Calculated properties

rhombohedral bismuth ferrite (#148) was studied in r2SCAN with spin–orbit coupling, where its orbital contribution to the Fe magnetic moment with spins oriented along [−0.01 1 0.17] equals 0.019 μB, its orbital contribution to the O magnetic moment with spins oriented along [−0.01 1 0.17] equals -0.007 μB and its orbital contribution to the Fe magnetic moment with spins oriented along [1 0.49 0.01] equals 0.014 μB.